At the r2SCAN+rVV10 level, RbClO₄ (rubidium perchlorate) (space group P6₃mc) shows a magnetic moment of 0.00 μB per atom. According to r2SCAN+rVV10, Mo1 O6 Te1 Zn1 (space group P2₁2₁2) has a density of 5.52 g/cm³, an energy above competing phases of 13 meV/atom and a cohesive energy of 4.74 eV/atom. When it is measured, the density is 5.3 g/cm³ (orthorhombic, directly measured, not from cell). At the r2SCAN+U+rVV10 level, Cu1 H1 O5 Si2 (space group P1̄) shows a formation energy of -2.23 eV per atom. According to r2SCAN+U, Ho5 Mn2 O12 (space group C2/m) has a bulk modulus of 174 GPa. At the HSE06, on the structure from r2SCAN, of the electrons alone, at long wavelengths level, Ba8 Ca7 Gd1 Mo8 N1 O47 Sr8 (space group P1) shows a refractive index of 2.041 and a birefringence of 0.012. At the r2SCAN level, NaNbO3 (space group Fddd) shows an electron self-trapping energy of 0.98 eV, a depth of the self-trapped electron's level of 2.36 eV and a depth of the level of an electron self-trapped on Nb of 2.36 eV. At the r2SCAN level, Ga1 Ge1 Ti1 (space group P4/nmm) shows a bulk modulus of 101 GPa. According to HSE06, Ca1 F4 La1 O4 P1 Zn1 (space group I4̄) has a calculated least direct gap of 6.44 eV. At the r2SCAN level, Pd7Se4 (space group P21212) shows a magnetic moment of 0.00 μB per atom. At the r2SCAN level, Ag1 In3 Mn3 Pd1 Rh4 (space group I4̄m2) shows a formation energy of -0.46 eV per atom. According to r2SCAN+rVV10, Al1 In1 N2 (space group P1) has a shear modulus of 85 GPa and a Young's modulus of 220 GPa. At the r2SCAN level, a neutral V_O center in Ir1 O6 Os2 (space group P4₂/mnm) shows a change of the net moment by a vacancy of 0.03 μB. According to r2SCAN, the (001) surface of Hf4Ta2PbB8Bi (space group Imm2) has a surface energy of 0.09 J/m². According to HSE06, Al7 B1 C16 N8 Si16 (space group P3m1) has a calculated band gap of 3.26 eV. At the r2SCAN level, Mo1 Nb4 O13 (space group P1) shows a density of 5.14 g/cm³, an energy above competing phases of 36 meV/atom and a cohesive energy of 6.47 eV/atom. At the r2SCAN level, the (111̄) surface of Cu13 Nb6 O36 Ta6 (space group C2/m) shows an ionization energy of 4.21 eV. At the r2SCAN level, a dilute Cu dopant in Li1 Na7 (space group P4/mmm) (remark: relaxed again to a c axis 6% shorter than its try's) shows a heat of solution of Cu of 1.12 eV, a heat of solution of Cu at saturation of 1.18 eV and a change of volume by one atom of Cu of -43.5 Å³. At the HSE06 level, Gd1 H6 Li1 Rb2 (space group Fm3̄m) shows a calculated band gap of 3.35 eV. At the r2SCAN level, Ga5V4O16(AsO4)·H2O (space group P1) shows a formation energy of -2.05 eV per atom. At the r2SCAN+rVV10 level, As2Se5 (space group Fdd2) shows a density of 4.22 g/cm³, an energy above competing phases of 56 meV/atom and a cohesive energy of 2.85 eV/atom. As measured, As2Se5 (amorphous, glass) has a density of 4.53 g/cm³. According to r2SCAN, the (101) surface of B3 Re4 V1 (space group I4/mcm) has a surface energy of 2.90 J/m². According to r2SCAN, Ba2 O5 Y2 (space group Pbam) has a volume of 18.0 Å³ per atom. According to r2SCAN+rVV10, the (0001) surface of PdTe2 (space group P-3m1) has a surface energy of 0.37 J/m². At the HSE06+D3 level, S3 Sn1 Sr2 (space group P2₁/m) shows a calculated least direct gap of 0.72 eV, a calculated band gap with spin-orbit coupling of 0.69 eV, a density of 4.25 g/cm³ and an energy above competing phases of 40 meV/atom. According to HSE06, PbMn13SeS13 (space group P1) has a formation energy of -1.09 eV per atom. At the r2SCAN level, Ca₃N₂ (calcium nitride) (space group P1̄) shows a shear modulus of 38 GPa and a Young's modulus of 96 GPa. According to r2SCAN, Ba4 H1 I2 Lu2 O7 Sc1 (space group I4mm) has an electronic permittivity by r2SCAN of 4.05. According to r2SCAN, the (11-22) surface of YRh2 (space group P63/mmc) has a surface energy of 1.85 J/m². At the r2SCAN level, BaPtAs (space group P-6m2) shows a shear modulus of 30 GPa and a Young's modulus of 80 GPa. At the r2SCAN+rVV10 level, Ba1 Cu1 In1 S3 (space group Cmcm) shows a bulk modulus of 62 GPa. According to r2SCAN+rVV10, Bi2 N5 Zr6 (space group R3̄m) has a formation energy of -1.60 eV per atom. At the r2SCAN, against HSE06's band edges level, a Ruᵢ center in Al1 Ge1 Nd1 O6 Sr1 (space group P4/n) (remark: 4f levels left out) shows a defect's donor level, below the conduction-band bottom of 2.38 eV and a defect's deepest level, from the nearer band edge of 2.38 eV.